Computed values

We ran DFT (r2SCAN) on YAg₂ [Imma, #74] and found that its L* value is 84, its CIELAB a* is 4, its b* value is 12 and its chroma (C*_ab) is 13. We ran DFT (r2SCAN) on Pt₂AgIn [Cmmm, #65] and found that its L* value is 80, its CIELAB a* is 1, its b* value is 5 and its chroma (C*_ab) is 5. When Mn₈Ru [I4/mmm, #139] is calculated with DFT (r2SCAN), the L* value is 80, the CIELAB a* is -1, the b* value is 0.00 and the chroma (C*_ab) is 1. When Ti₅MnCo₄ [P4/mmm, #123] is calculated with DFT (r2SCAN), the L* value is 77, the CIELAB a* is 1, the b* value is -4 and the chroma (C*_ab) is 4. When A15 Mo3Pt [Pm-3n] is calculated with DFT (r2SCAN), the L* value is 87, the CIELAB a* is -1, the b* value is 2 and the chroma (C*_ab) is 2. When Ca6PdAu5 [Cmmm] is calculated with DFT (r2SCAN), the L* value is 79, the CIELAB a* is -4, the b* value is 7 and the chroma (C*_ab) is 8. When Hf₂TiRh₃ [Immm, #71] is calculated with DFT (r2SCAN), the L* value is 77, the CIELAB a* is 0.00, the b* value is 2 and the chroma (C*_ab) is 2. When ZnPt2O6 [P-31m] is calculated with DFT (r2SCAN), the L* value is 51, the CIELAB a* is -2, the b* value is -7 and the chroma (C*_ab) is 8. When Ti₂Pd₃Au₃ [R32, #155] is calculated with DFT (r2SCAN), the L* value is 74, the CIELAB a* is 2, the b* value is -7 and the chroma (C*_ab) is 7. When RhAuAl₂ [Amm2, #38] is calculated with DFT (r2SCAN), the L* value is 79, the CIELAB a* is -1, the b* value is 5 and the chroma (C*_ab) is 5. When Mg₆RuGa₂ [P-62m, #189] is calculated with DFT (r2SCAN), the L* value is 86, the CIELAB a* is 0.00, the b* value is 3 and the chroma (C*_ab) is 3. We ran DFT (r2SCAN) on Sr₂Cu₂In [Immm, #71] and found that its L* value is 83, its CIELAB a* is 4, its b* value is 6 and its chroma (C*_ab) is 7. We ran DFT (r2SCAN) on Mg8Ir2Cu [C2/m] and found that its L* value is 82, its CIELAB a* is 0.00, its b* value is -1 and its chroma (C*_ab) is 1. We ran DFT (r2SCAN) on Ti₄C₂BiSb [P-6m2, #187] and found that its L* value is 76, its CIELAB a* is 4, its b* value is 10 and its chroma (C*_ab) is 11. When Nb6MoRu5 [Immm] is calculated with DFT (r2SCAN), the L* value is 82, the CIELAB a* is -2, the b* value is -2 and the chroma (C*_ab) is 3. When Pd₂Au₈In [C2/m, #12] is calculated with DFT (r2SCAN), the L* value is 82, the CIELAB a* is 1, the b* value is 7 and the chroma (C*_ab) is 7. We ran DFT (r2SCAN) on AcCuGa₆ [P4/mmm, #123] and found that its L* value is 82, its CIELAB a* is 0.00, its b* value is -3 and its chroma (C*_ab) is 3. When YPt2Zn2 [I4/mmm] is calculated with DFT (r2SCAN), the L* value is 79, the CIELAB a* is 3, the b* value is 6 and the chroma (C*_ab) is 7. We ran DFT (r2SCAN) on SrSn₂ [P6₃mc, #186] and found that its L* value is 76, its CIELAB a* is 3, its b* value is -7 and its chroma (C*_ab) is 8. We ran DFT (r2SCAN) on ScMoFe₄ [F-43m, #216] and found that its L* value is 82, its CIELAB a* is 4, its b* value is 1 and its chroma (C*_ab) is 4. When Hf₃Ag₅ [P4/mmm, #123] is calculated with DFT (r2SCAN), the L* value is 86, the CIELAB a* is -5, the b* value is 5 and the chroma (C*_ab) is 7. We ran DFT (r2SCAN) on LaIrPtGa2 [P4/nmm] and found that its L* value is 78, its CIELAB a* is 2, its b* value is 3 and its chroma (C*_ab) is 3. When Y₄SiSe₃ [Cmmm, #65] is calculated with DFT (r2SCAN), the L* value is 60, the CIELAB a* is -3, the b* value is 3 and the chroma (C*_ab) is 4. We ran r2SCAN+rVV10 on La4P3F [Cmmm] and found that its L* value is 57, its CIELAB a* is -5, its b* value is -2 and its chroma (C*_ab) is 6.